Simulation summary

methylated amorphous SiO2 with 2.8 Si-CH3/nm² and 1.4 OH/nm² (model of SiOCH), reaction OH* + Hhfac → hfac* + H2O (Hhfac = hexafluoroacetylacetone (enol)), 1.45 nm² cell | optB88-vdW//r2SCAN+rVV10 (remark: r2SCAN+rVV10 missed its lab check on barriers; one patch of a glass that a learned potential made; the slab may have a lower form) | transition-state energy relative to the adsorbed state: 1.17 eV | apparent barrier (transition state vs. separated reactants): 0.13 eV